Simulation summary

Crystal	Space group	Case	Method	Remark	Result
Hf atom adsorbed on the Al-terminated (101) surface of D0_22 Al$_{3}$Hf	-	most stable termination, unreconstructed	r²SCAN	this method missed its lab check on pure metals' adatoms; its lowest form is Hf on Al's site plus Al adatom; a lower path may exist; may include the magnetism of the slab's underside; uses lower magnetic states in which it wasn't relaxed	migration energy perpendicular to [010] 1.38 eV; Q$_{⊥}$ (E$_{f}$ + E$_{m}$) for diffusion perpendicular to [010], stoichiometric crystal at 300 °C 2.84 eV; saddle-point energy E$_{sp}$ for jumps transverse to [010], measured from the unreconstructed defect 0.89 eV
ZB AsGa	-	interstitial As (As$_\text{i}$), global-minimum configuration found for each charge state	HSE	a charge isn't stable at this strain	defect level E(+1/0) − E$_{v}$, hydrostatic strain with ΔV/V₀ = +1.5% 0.946 eV; defect level (+1/0) above E$_{v}$ with -2% biaxial strain in the (001) plane, in the energetically preferred orientation 1.039 eV; defect level (+1/0) above E$_{v}$ with +2% biaxial strain in the (001) plane, in the energetically preferred orientation 0.882 eV; ε(+1/0) − E$_{VBM}$ for the lowest-energy orientation under [110] uniaxial stress at +1% strain 0.903 eV
α-cristobalite SiO2(101) with 4.9 single silanols per nm², after replacing 4.9 OH per nm² by F	-	reaction OH(surface) + 1/2 F2(g) → F(surface) + 1/2 O2(g) + 1/2 H2(g), 1.63 nm² cell	r2SCAN+rVV10	not checked against measurements	integral reaction energy at this coverage, averaged from zero coverage -0.67 eV
amorphous phase of InGaZnO$_{4}$ (270 K/ps quench)	-	O atom (bonded to 3 In and 1 Zn at 2.06 to 2.30 Å) (the higher in coupling of 2 such), quenched sample no. 4, free of defects	LAK on r2SCAN geometries	such values missed their lab check; a learned potential made the glass	¹⁷O C_Q 1.79 MHz
HfO$_{2}$($\bar{1}$11) (monoclinic, hydroxylated, terminal OH 2.3/nm², bridging OH 2.3/nm²)	-	gain peak (mostly the O-H stretch of hydrogen-bonded OH bonded to two Hf) in the infrared difference spectrum (after less before, reacting groups only, field normal to the surface, 20 cm-1 line width) of the step O-H* + HfCl4 → O-HfCl3* + HCl, A$_{cell}$ = 1.3 nm²	r2SCAN+rVV10	such values missed their lab check in r2SCAN+rVV10; the product may have lower forms	vibrational frequency in the harmonic approximation 3057 cm-1
oxygen at the (20$\bar{2}$1)[1$\bar{2}$10] symmetric tilt grain boundary in hcp ruthenium	-	energetically preferred site, 0.72 nm² of boundary area per solute atom	r²SCAN	-	minimum O-Ru distance from the solute 2.06 angstrom; O solute charge from Bader analysis -1.04 e; Voronoi volume V$_{V}$ of solute O 9.8 Å3
HF on clean TiC(100)	-	molecular adsorbate, areal density 0.82 nm⁻²	r2SCAN+rVV10	at best metastable, as a reacted form is lower in r2SCAN+rVV10	E$_{def}$,surf 0.04 eV; adsorbate deformation energy 0.12 eV; E$_{int}$ between the deformed adsorbate and surface -0.72 eV; nonlocal dispersion contribution to the adsorption energy -0.09 eV; change in zero-point energy upon adsorption 0.04 eV; highest harmonic ν̃ of the adsorbate 2691 cm-1
SiMe4 adsorbed on Si(100)-(2×1), with one H on each dimer atom	-	molecular adsorbate, areal density 0.85 nm⁻²	r2SCAN+rVV10	-	E$_{def}$,surf 0.00 eV; adsorbate deformation energy 0.00 eV; E$_{int}$ between the deformed adsorbate and surface -0.28 eV; nonlocal dispersion contribution to the adsorption energy -0.23 eV
the gas-phase dissociative electron attachment e⁻ + As(SiH3) → As + SiH3⁻	-	-	r2SCAN-D4//ωB97X-D3(BJ)	not checked against measurements	E$_{th}$ (thermochemical, 0 K) 1.17 eV
C at the Σ9 symmetric tilt GB in fcc Ir with boundary plane (221) and tilt axis [1$\bar{1}$0]	-	with 1.13 solute atoms per square nanometre	r²SCAN	this method missed its lab check	min. E$_{seg}$, E(most stable segregation site) − E(most stable site in bulk Ir) -1.74 eV
surface decomposition of CH$_{2}$CHCH* to CHCHCH* + H* on the Si termination of CoSi$_{2}$(111)	-	-	rev-vdW-DF2	-	length of the breaking C-H bond in the transition state 1.64 angstrom; magnitude of the TS imaginary frequency with the slab atoms held fixed 666 cm-1; Bader charge on the adsorbate in the transition state (net) -1.46 e; zero-point vibrational energy correction to the forward reaction barrier -0.17 eV
Pt	Fm-3m	Mn on Pt's site	GGA-PBEsol	this method missed its lab check	trace of the relaxation volume tensor -1.9 Å3; rate of change of formation energy with (111) in-plane biaxial tensile strain 27 meV/%; strain coefficient of the formation energy for uniaxial stress along [100], tension positive 6 meV/%
sinoite (N$_{2}$OSi$_{2}$)	-	Sb-for-Si substitution (Sb$_\text{Si}$), charge +1, atom: O with 1 Si at 1.66 Å and 1 Sb at 1.87 Å, 1.9 Å from the defect	r2SCAN ΔSCF	such values missed their lab check	ΔE$_{B}$(O 1s) relative to the perfect crystal 0.89 eV; O 1s BE shift due to initial-state effects, relative to the perfect lattice 1.56 eV; final-state relaxation contribution to the O 1s BE shift from the perfect-lattice value -0.67 eV
XeF2 adsorbed on W(110), with half a layer of O in threefold hollows (2×1)	-	coverage 0.88 per nm², reacted: split into Xe (unbound) and 2 × F (on W), 2 Xe-F bonds opened	vdW-DF2	not checked against measurements	adsorption energy with surface reaction, referenced to the gas-phase molecule (exothermic negative) -6.11 eV
B-Ta2O5	C2/c	Rh on Ta's site	HSE	this charge state isn't settled	d$_{NN}$(Rh–O) at q = -3 1.97 angstrom; off-center displacement of Rh (charge state -3) 0.17 angstrom
gaseous Si(allyl)Me3	-	name: (allyl)trimethylsilane	CCSD(T)//ωB97X-D3(BJ)	not checked against measurements	IP_vert 9.09 eV; adiabatic ionisation energy 8.36 eV